Computed values

r2SCAN+rVV10 run on MgCdTe2 (space group P-4m2), (001) surface, ending in half a plane of Cd over Te finished: Δz of surface Cd (positive away from the slab center) = -1.52 angstrom
r2SCAN run on rhombohedral intermetallic Sr₂Rh₃Ir (space group R3̄m, No. 166), (101̄1) slab, terminated by a half-occupied layer of Rh, with Sr beneath finished: Δz of surface Rh (positive away from the slab center) = -0.34 angstrom
r2SCAN run on tetragonal intermetallic YPd₅Ga₂ (space group I4/mmm, No. 139), (001) slab, Ga-terminated, with 2 Pd beneath finished: Δz of surface Ga (positive away from the slab center) = -0.28 angstrom
r2SCAN run on Tb2BiO2 (space group I4/mmm), (101) surface, ending in half a plane of Bi over O finished: Δz of surface Bi (positive away from the slab center) = -0.59 angstrom
r2SCAN run on trigonal CsK₂Sc(PO₄)₂ (space group P3̄m1, No. 164), (011̄1) slab, terminated by a half-occupied layer of CsO₂, with K beneath finished: Δz of surface Cs (positive away from the slab center) = -0.11 angstrom
r2SCAN run on TmPdGa2 (space group Cmcm), (010) surface, ending in Pd over 2 Ga finished: Δz of surface Pd (positive away from the slab center) = -0.27 angstrom
r2SCAN run on Li7Sn2 (space group Cmmm), (010) surface, ending in Sn over Li finished: Δz of surface Sn (positive away from the slab center) = -0.14 angstrom
r2SCAN run on rhombohedral scandium chromium nitride (ScCrN₂) (space group R3̄m, No. 166), (112̄6) slab, N-terminated, with ScCr beneath finished: Δz of surface N (positive away from the slab center) = -0.21 angstrom
r2SCAN run on tetragonal zircon bismuth vanadate (space group I4₁/amd, No. 141), (110) slab, terminated by 2 O, with BiV beneath finished: Δz of surface O (positive away from the slab center) = -0.03 angstrom
r2SCAN run on Zr2TiC3 (space group P-3m1), (10-12) surface, ending in Zr2TiC3 over Zr2TiC3 finished: Δz of surface Zr (positive away from the slab center) = -0.03 angstrom, Δz of surface Ti (positive away from the slab center) = -0.20 angstrom
r2SCAN+rVV10 run on tetragonal copper magnesium tin telluride (Cu₂MgSnTe₄) (space group I4̄2m, No. 121), (101) slab, terminated by a half-occupied layer of Mg, with Te beneath finished: Δz of surface Mg (positive away from the slab center) = -2.41 angstrom
r2SCAN+rVV10 run on monoclinic K₂NdP₂S₇ (space group P2₁/c, No. 14), (001) slab, KS-terminated, with P beneath finished: Δz of surface K (positive away from the slab center) = -0.40 angstrom, Δz of surface S (positive away from the slab center) = 0.05 angstrom
r2SCAN run on monoclinic sodium tetrahydroxozincate (Na₂Zn(OH)₄) (space group P2₁/c, No. 14), (010) slab, H-terminated, with Na, H (out of OH₂), O, OH (out of OH₂) and OH beneath finished: Δz of surface H (positive away from the slab center) = -0.08 angstrom
r2SCAN+rVV10 run on orthorhombic DySI (space group Pmmn, No. 59), (013) slab, I-terminated, with S and Dy beneath finished: Δz of surface I (positive away from the slab center) = -0.05 angstrom
r2SCAN run on monoclinic CoGeS (space group P2₁/c, No. 14), (100) slab, Ge-terminated, with Co beneath finished: Δz of surface Ge (positive away from the slab center) = -0.24 angstrom
r2SCAN run on orthorhombic intermetallic CaAu₂ (space group Imma, No. 74), (001) slab, terminated by 2 Au, with Ca beneath finished: Δz of surface Au (positive away from the slab center) = -0.03 angstrom
r2SCAN run on Fe5Ir (space group Cmmm), (110) surface, ending in half a plane of Fe over Fe, Fe and Ir finished: Δz of surface Fe (positive away from the slab center) = -0.31 angstrom
r2SCAN+rVV10 run on monoclinic C₇H₃NO₄Pb (space group P2₁/c, No. 14), (101̄) slab, terminated by H (out of OH₂), with O (out of CO), CH, C, O, a half-occupied layer of Pb₂C₄, O, C (out of CO), C, OH (out of OH₂) and N beneath finished: Δz of surface H (positive away from the slab center) = -0.03 angstrom
r2SCAN run on orthorhombic niobium vanadium boride (NbV₂B₄) (space group Immm, No. 71), (112) slab, B-terminated, with VB beneath finished: Δz of surface B (positive away from the slab center) = -0.11 angstrom
r2SCAN run on tetragonal tricadmium silicate (Cd₃SiO₅) (space group P4/nmm, No. 129), (100) slab, terminated by a half-occupied layer of Cd, with O beneath finished: Δz of surface Cd (positive away from the slab center) = -0.53 angstrom
r2SCAN+rVV10 run on MgGa2SnAs4 (space group I-42m), (110) surface, ending in half a plane of Ga2As2 over MgSnAs2 finished: Δz of surface Ga (positive away from the slab center) = -0.94 angstrom, Δz of surface As (positive away from the slab center) = 0.02 angstrom
r2SCAN run on hexagonal calcium gold antimonide (CaAuSb) (space group P6₃mc, No. 186), (101̄0) slab, terminated by a half-occupied layer of Ca, with AuSb beneath finished: Δz of surface Ca (positive away from the slab center) = -0.53 angstrom
r2SCAN run on Sc2PdAg (space group P4/mmm), (100) surface, ending in half a plane of Sc over PdAg finished: Δz of surface Sc (positive away from the slab center) = -0.24 angstrom
r2SCAN+rVV10 run on C2H6CdO6 (space group P21/c), (001) surface, ending in HO over half a plane of H, H and CO finished: Δz of surface H (positive away from the slab center) = 0.02 angstrom, Δz of surface O (positive away from the slab center) = 0.01 angstrom